Computed values

B3 MgS; r2SCAN+D3(BJ) (remark: doubtful: it includes the strain energy of another functional's geometry); structural energy difference relative to the P42/mnm form: -25.55 meV/atom